Computed values

Calculations on BiBrCl<sub>4</sub> (C2/c) with HSE yield a calculated layer band gap of 3.61 eV.
With HSE, we obtain for ZrNAt (Pmmn) a calculated layer band gap of 1.68 eV.
Calculations on Li<sub>2</sub>C<sub>5</sub>O<sub>5</sub>·2H<sub>2</sub>O (C2/c) with HSE yield a calculated layer band gap of 2.58 eV.
Calculations on Bi<sub>2</sub>Pb<sub>2</sub>Se<sub>5</sub> (P-3m1) with HSE yield a calculated layer band gap of 1.17 eV.
Calculations on PuOI (P4/nmm) with HSE yield a calculated layer band gap of 2.74 eV.
With HSE, we obtain for TiMn<sub>2</sub>S<sub>6</sub> (C2/m) a calculated layer band gap of 1.01 eV.
With r2SCAN+rVV10, we obtain for RhBa<sub>6</sub>N<sub>2</sub> (C2/m) a calculated layer band gap of 0.00 eV.
With r2SCAN+rVV10, we obtain for Ti<sub>3</sub>CrSe<sub>8</sub> (R-3m) a calculated layer band gap of 0.00 eV.
With HSE, we obtain for V<sub>2</sub>O<sub>9</sub>Se<sub>2</sub> (P2<sub>1</sub>/c) a calculated layer band gap of 3.45 eV.
Calculations on C<sub>18</sub>H<sub>12</sub>F<sub>4</sub>MnN<sub>2</sub>O<sub>6</sub> (P-1) with HSE yield a calculated layer band gap of 2.39 eV.
With r2SCAN+rVV10, we obtain for Li<sub>2</sub>MgSe<sub>2</sub>O<sub>6</sub> (P-3) a calculated layer band gap of 5.22 eV and a calculated layer least direct gap of 5.40 eV.
With HSE, we obtain for Ge<sub>2</sub>P<sub>2</sub>Se<sub>6</sub> (Pc) a calculated layer band gap of 2.53 eV.